First-principles data

formula, case, theory, remark, result
amorphous phase of In-Ga-Zn-O with 1:2:1 cation stoichiometry, "O atom (bonded to 1 In and 2 Ga; 3.74 Å from the defect) at interstitial H (charge -1; as H on metal; nearest metals In at 1.7 Å, Ga at 1.8 Å, Ga at 2.5 Å, Zn at 3.1 Å and Ga at 3.4 Å)", r²SCAN, such values missed their lab check; a learned potential made the glass; usually not the lowest form at this charge; includes a lasting rearrangement of the glass, ¹⁷O quadrupole coupling C_Q (eQV_zz/h) 3.91 MHz; η_Q 0.70
amorphous indium-gallium oxide (1:2 In:Ga), "O atom (bonded to 1 In and 2 Ga at 1.83 to 2.07 Å), defect-free, quenched sample 4", LAK on r2SCAN geometries, such values missed their lab check; a learned potential made the glass, ¹⁷O quadrupole coupling C_Q (eQV_zz/h) 5.16 MHz